TASK on r²SCAN+rVV10 geometries gives a shorted capacitor of polar (Pca21) Hf0.5Zr0.5O2 (001) between N-ended TiN(111) electrodes (8 cation planes thick, ordered alloy, rock-salt TiN strained to fit the film, abrupt single-domain model, polarization counted from cubic fluorite) (remark: the same calculation in HSE06 missed its lab check; an electrode reconstructed) an electron barrier Φe at the interface with negative bound polarization charge of 3.18 eV, an n-type Schottky barrier with polarisation pointing towards the interface of 4.78 eV, a p-type Schottky barrier with polarisation pointing away from the interface of 2.20 eV and a hole injection barrier at the electrode to which the polarization points of 0.61 eV.
spin-polarized r²SCAN+rVV10 on geometries relaxed without spin predicts that a RuAl(110)/Pca2_1-Hf0.5Zr0.5O2(001)/RuAl(110) heterostructure under short-circuit boundary conditions (8 cation planes thick, ordered alloy, CsCl-type RuAl strained to fit the film, abrupt single-domain model, polarization counted from cubic fluorite, with 1 O added for each outermost cation at its top interface, polarized away from the top interface) (remark: the same calculation in HSE06 missed its lab check; an electrode reconstructed) has an electron barrier Φe at the interface with negative bound polarization charge of 1.69 eV, an n-type Schottky barrier with polarisation pointing towards the interface of 1.75 eV, a p-type Schottky barrier with polarisation pointing away from the interface of 2.93 eV and a hole injection barrier at the electrode to which the polarization points of 2.87 eV.